{"compound": "trigonal barium cadmium niobium oxide (Ba3CdNb2O9)", "space_group": "P-3m1", "method": "r²SCAN", "electronic contribution to the dielectric constant from r2SCAN": 4.62}
{"compound": "tetragonal barium tin oxide (Ba3Sn2O7)", "space_group": "I4/mmm", "method": "r²SCAN", "electronic contribution to the dielectric constant from r2SCAN": 4.12}
{"compound": "ilmenite NaNbO3", "method": "r²SCAN", "electronic contribution to the dielectric constant from r2SCAN": 3.75}
{"compound": "tetragonal calcium zinc oxide (Ca4ZnO5)", "space_group": "I4", "method": "r²SCAN", "electronic contribution to the dielectric constant from r2SCAN": 3.78}
{"compound": "Ba3Sr3Bi2N2", "space_group": "P63/mmc", "method": "r²SCAN", "electronic contribution to the dielectric constant from r2SCAN": 9.38}
{"compound": "monoclinic Ag3VO4", "method": "r²SCAN", "electronic contribution to the dielectric constant from r2SCAN": 5.90}
{"compound": "tetragonal ordered GaSb0.75As0.25", "space_group": "I-42m", "method": "r²SCAN", "electronic contribution to the dielectric constant from r2SCAN": 14.54, "experimental value": "GaSb0.75As0.25 (alloy): electronic permittivity 12.1 (film, 77 K, spectral thermal emittance)"}
{"compound": "monoclinic Al10Si2O19", "space_group": "Pm", "method": "r²SCAN", "electronic contribution to the dielectric constant from r2SCAN": 2.64}
{"compound": "tetragonal potassium lithium telluride (KLiTe)", "space_group": "P4/nmm", "method": "r²SCAN", "electronic contribution to the dielectric constant from r2SCAN": 4.10}
{"compound": "MgZrO3", "space_group": "R-3", "method": "r²SCAN", "electronic contribution to the dielectric constant from r2SCAN": 3.86}
{"compound": "MgCdZn2Te4", "space_group": "I-4", "method": "r²SCAN", "electronic contribution to the dielectric constant from r2SCAN": 6.91}
{"compound": "tetragonal calcium beryllium oxide (CaBeO2)", "space_group": "I-42d", "method": "r²SCAN", "electronic contribution to the dielectric constant from r2SCAN": 3.41}